Crystal  Space group  System  lab value  Theory  Remark  Result
NbMo4Si  Amm2  +2% uniaxial strain along [001], other dimensions held  -  r²SCAN  -  wavenumber of the lowest-lying optical phonon at the Brillouin zone centre (negative if imaginary) 99.89 cm⁻¹
PdMnO2  R-3m  -  -  PBEsol  doubtful  wavenumber of the lowest-lying optical phonon at the Brillouin zone centre (negative if imaginary) 144.2 cm⁻¹
Mn2RuC6As6  P-31m  -  -  r²SCAN  -  wavenumber of the lowest-lying optical phonon at the Brillouin zone centre (negative if imaginary) 29.08 cm⁻¹
CrSn2  I4/mmm  -  -  optB88-vdW  -  wavenumber of the lowest-lying optical phonon at the Brillouin zone centre (negative if imaginary) 122.9 cm⁻¹
Be2Zn2STe3  Pmm2  -  -  PBEsol  -  wavenumber of the lowest-lying optical phonon at the Brillouin zone centre (negative if imaginary) 50.24 cm⁻¹; average high-frequency dielectric constant 7.811; mean long-wavelength refractive index 2.795
CsRbLi2Se2  P4mm  -  -  SevenNet-l3i5 (machine-learned potential)  -  wavenumber of the lowest-lying optical phonon at the Brillouin zone centre (negative if imaginary) 56.15 cm⁻¹
SnZrI6  R-3  -  -  r²SCAN  -  wavenumber of the lowest-lying optical phonon at the Brillouin zone centre (negative if imaginary) 20.52 cm⁻¹; average high-frequency dielectric constant 7.273; mean long-wavelength refractive index 2.697
Sn2TiS6  C2/m  on the lattice of Sn2TiSe6  -  r²SCAN+rVV10  -  wavenumber of the lowest-lying optical phonon at the Brillouin zone centre (negative if imaginary) -129.6 cm⁻¹
CaLaPdCu  F-43m  -  -  MACE-MPA-0 (machine-learned potential)  -  wavenumber of the lowest-lying optical phonon at the Brillouin zone centre (negative if imaginary) 46.64 cm⁻¹
KNa2InCl6  R-3  -  -  PBEsol  -  wavenumber of the lowest-lying optical phonon at the Brillouin zone centre (negative if imaginary) 63.59 cm⁻¹; average high-frequency dielectric constant 2.670; mean long-wavelength refractive index 1.634; birefringence n∥ − n⊥ relative to the optic axis 0.041
BeZn3Se3Te  P3m1  -  -  PBEsol  -  wavenumber of the lowest-lying optical phonon at the Brillouin zone centre (negative if imaginary) 37.01 cm⁻¹; κl,avg (300 K) 9.255 W/m·K; in-plane (⊥ c) lattice thermal conductivity at 300 K 10.37 W/m·K; κl,avg (300 K, no isotope scattering) 9.652 W/m·K
ZnBiS2I  C2/m  -  -  r²SCAN  -  wavenumber of the lowest-lying optical phonon at the Brillouin zone centre (negative if imaginary) -82.23 cm⁻¹
YTiGe  P4/nmm  -  -  PET-OMat-S (machine-learned potential)  -  wavenumber of the lowest-lying optical phonon at the Brillouin zone centre (negative if imaginary) 105.8 cm⁻¹
BaNb2O6  C2/m  -2.4% uniaxial strain along [001]  -  HSE06  -  wavenumber of the lowest-lying optical phonon at the Brillouin zone centre (negative if imaginary) 81.60 cm⁻¹
tantalum(V) nitride (Ta3N5)  Cmcm  +1.5% biaxial strain in the (010) plane  -  PBEsol  -  wavenumber of the lowest-lying optical phonon at the Brillouin zone centre (negative if imaginary) 83.29 cm⁻¹; κl,avg (300 K) 10.54 W/m·K; κl,avg (300 K, no isotope scattering) 10.55 W/m·K
Rh3NiGa2  P2/m  on the lattice of Rh3PtGa2  -  SevenNet-l3i5 (machine-learned potential)  -  wavenumber of the lowest-lying optical phonon at the Brillouin zone centre (negative if imaginary) 64.20 cm⁻¹
Ba5SSe4  Immm  -  -  PBEsol  -  wavenumber of the lowest-lying optical phonon at the Brillouin zone centre (negative if imaginary) 49.47 cm⁻¹; average high-frequency dielectric constant 5.400; mean long-wavelength refractive index 2.324
MgCdZn2  I4/mmm  on the lattice of MgAuZn2  -  HSE06  -  wavenumber of the lowest-lying optical phonon at the Brillouin zone centre (negative if imaginary) 130.5 cm⁻¹
Y2O3  Pbcn  at 5 GPa  Y2O3 (Ia-3) at ambient pressure: electronic permittivity = 3.7 (square of refractive index); Y2O3 (bixbyite, Ia-3) at ambient pressure: refractive index = 1.91 (at 589 nm)  PBEsol  -  wavenumber of the lowest-lying optical phonon at the Brillouin zone centre (negative if imaginary) 93.87 cm⁻¹; average high-frequency dielectric constant 4.388; mean long-wavelength refractive index 2.095
orthorhombic gadolinium scandate  -  +2% uniaxial strain along [100]  -  rigid-ion Morse (force field)  -  wavenumber of the lowest-lying optical phonon at the Brillouin zone centre (negative if imaginary) 64.97 cm⁻¹
Cs2SrZnBi2  P-4m2  -  -  PBEsol  -  wavenumber of the lowest-lying optical phonon at the Brillouin zone centre (negative if imaginary) 19.39 cm⁻¹
B19 WIr  Pmma  +1.6% biaxial strain in the (001) plane, other dimensions held  -  HSE06  -  wavenumber of the lowest-lying optical phonon at the Brillouin zone centre (negative if imaginary) 41.50 cm⁻¹
ZnHg2Te3  I-4m2  -  -  PET-MAD-S 1.6 (machine-learned potential)  -  wavenumber of the lowest-lying optical phonon at the Brillouin zone centre (negative if imaginary) 22.25 cm⁻¹; κl,avg (300 K) 1.331 W/m·K; in-plane (⊥ c) lattice thermal conductivity at 300 K 1.505 W/m·K; lattice contribution to the c-axis thermal conductivity at 300 K 0.983 W/m·K; κl,avg (300 K, no isotope scattering) 1.342 W/m·K
Sn2Si3C3  Pm  +1% biaxial strain in the (100) plane  -  r²SCAN  -  wavenumber of the lowest-lying optical phonon at the Brillouin zone centre (negative if imaginary) 73.99 cm⁻¹